formula	system	method	remark	outward kinetic energy left to the Cl once it has escaped (estimated after a recoil of 5.67 eV) [eV]	outward kinetic energy left to the Cl once it has escaped (estimated after a recoil of 7.731 eV) [eV]
reconstructed NH2,NH-terminated amorphous Si3N4 after addition of HCl at 3.4 per nm²	recoil ejection of Cl from the surface, kick along the outward normal to the Cl atom, which has no covalent bonds to the surface and lies 1.36 Å below the highest atom, 1.16 nm² cell at 0 K	r2SCAN molecular dynamics	not checked against measurements; a learned potential made the glass	0.23	2.30